Calculated properties

When Mg2CdZnO4 [Cmmm] is calculated with PBEsol, the Mg–neighbour distance averaged over the 6 closest atoms is 2.192 Å.
We ran r2SCAN on Mg2GeSi2O8 [C2/m] and found that its Mg–neighbour distance averaged over the 6 closest atoms is 2.072 Å.